With GW (G0W0@PBE), we obtain for Al1 N1 (No. 225) a computed band gap of 6.04 eV. Measurements on Al1 N1 (2H, P63mc) find a band gap of 6.2 eV (300 K).